When Hf vacancy in CaHfTi2O7 (P-1) (site 2i at 0.25 1.0 0.48, in the growth that favours it most) is calculated with r2SCAN with HSE06 band edges, the formation energy in the +4 charge state with the Fermi level at the valence band maximum is 0.09 eV, the formation energy in the +3 charge state with the Fermi level at the valence band maximum is 1.39 eV and the formation energy in the +1 charge state with the Fermi level at the valence band maximum is 3.52 eV.
When Ba5NbN4F2 (Amm2) is calculated with r²SCAN, the computed energy gap is 0.51 eV.
We ran r²SCAN on recoil-free γ-ray resonance absorption by gold-197 in AuSbO4 (C2/c, monoclinic) and found that its quadrupole splitting (QS) at the Au site is 1.56 mm/s, its electric field gradient V_zz at Au is 14.5 ×10²¹ V/m² and its η_Q(Au) is 0.32.
We ran r2SCAN + SOC on chromium(III) telluride (R-3, rhombohedral) and found that its orbital moment of Te for c-axis magnetisation is 0.027 μB and its orbital contribution to the Te magnetic moment with spins oriented along the a axis is 0.027 μB.
When MnNi5Sb (P4/mmm) is calculated with r2SCAN + SOC, the orbital moment of Mn for c-axis magnetisation is 0.015 μB, the orbital moment of Sb for c-axis magnetisation is 0.005 μB, the orbital contribution to the Mn magnetic moment with spins oriented along the a axis is 0.012 μB and the orbital contribution to the Sb magnetic moment with spins oriented along the a axis is 0.002 μB.
When Zn vacancy in CaZn(CO3)2 (R-3) is calculated with HSE06 (remark: further charges may be stable), the transition level ε(0/−1) measured from the VBM is 1.14 eV and the transition level ε(0/−1) measured down from the CBM is 5.04 eV.
We ran HSE06 on the Co_Ta defect in monoclinic lanthanum tantalate (remark: further charges may be stable) and found that its transition level ε(+4/+3) measured from the VBM is 0.62 eV and its transition level ε(+4/+3) measured down from the CBM is 4.41 eV.
When Rb2IBr3 (P4_2/nmc, tetragonal) is calculated with r2SCAN+rVV10 shifted to the HSE06 gap, the index of refraction n for 589 nm light is 2.99 and the birefringence at 589 nm is 4.018.
When Rb2MgCrF6 (I4/mmm) is calculated with r2SCAN+U, the valence band effective density of states N_v at 300 K is 1.9e+21 cm⁻³ and the separation of the two highest valence bands in the VBM spin channel is 0.82 eV.
We ran r2SCAN+rVV10 on the ReO3 (110) (rhenium trioxide type)–Ag (111) interface and found that its W_sep is 0.49 J/m^2, its work of adhesion (capped at twice the metal surface energy) is 0.49 J/m^2, its contact angle is 127 degrees and its interfacial distance is 2.31 Å.
When cubic lithium iodide is calculated with r2SCAN0, the top Γ-point phonon frequency ν_max with the long-range dipole-dipole (LO-TO) correction is 281 cm⁻¹ and the zone-center LO phonon frequency is 281 cm⁻¹.
When a monoclinic V2O5 (001)/tetragonal BaAu2O4 (100) heterostructure is calculated with r2SCAN+rVV10 with HSE06 band edges, the valence-band offset (V2O5 minus BaAu2O4) is -1.57 eV and the conduction-band offset (V2O5 minus BaAu2O4) is -1.74 eV.